Calculated properties

formula & symmetry & case & method & percentage ratio of third-order to harmonic forces under classical thermal sampling & percentage contribution of four-phonon processes to the scattering of heat-carrying phonons & percent of lattice heat conduction due to interband phonon tunneling \\
\hline
Co$_{2}$Al$_{5}$ & P6$_{3}$/mmc & at 600 K & r²SCAN & 19 & 7 & 15 \\
FeRuO$_{4}$ & P2$_{1}$/c & at 600 K & r²SCAN+U & 21 & 8 & 8 \\